Crystal & Space group & System & Method & Mean nearest-neighbour (NN) spacing [Å] & Film thickness measured between the outermost atomic centers [Å] & Separation of the closest pair of atoms [Å] \\
\hline
tetragonal RuNiAl$_{3}$ & I4mm, #107 & (100) surface plane, t$_{film}$ = 7.6 Å & GGA-PBEsol & 2.460 & 6.471 & 2.333 \\